Calculated properties

Crystal  System  Functional  Remark  Result
an O vacancy with added Cl near the interface of orthorhombic Hf0.5Zr0.5O2(100) on amorphous Al2O3  0.0 Å into the amorphous Al2O3 from interface 1  HSE06  one site in one model; involves a charge at which the stack's own anions bond to each other; this method missed its lab check  position of the +3/+2 level above the valence-band top of orthorhombic Hf0.5Zr0.5O2 0.59 eV
complex of one oxygen vacancy and 2 hydrogen atoms near the interface of orthorhombic-phase Hf0.5Zr0.5O2(100) on amorphous SiO2  in orthorhombic Hf0.5Zr0.5O2, 3.0 Å from interface 1  HSE06  one site in one model; a metastable level; this method missed its lab check  position of the +2/+1 level above the valence-band top of orthorhombic Hf0.5Zr0.5O2 4.80 eV; position of the +1/0 level above the valence-band top of orthorhombic Hf0.5Zr0.5O2 2.36 eV